Simulation summary

Al2 La2 S1 Se3 (Pm) was studied in HSE, where its ΔE$_f$ equals -1.53 eV per atom.
Cl4 Cs1 K1 Pd1 (Pmmm) was studied in r²SCAN+rVV10 (remark: doubtful: it includes the strain energy of another functional's geometry), where its ΔE$_f$ equals -1.65 eV per atom.
Within WC, Cd1 Se4 Zn3 (Pm) (remark: doubtful: it includes the strain energy of another functional's geometry) is found to have a ΔE$_f$ of -0.62 eV per atom.
Hf2RhAu3 (P4mm) was studied in DFT-LDA, where its ΔE$_f$ equals -0.73 eV per atom.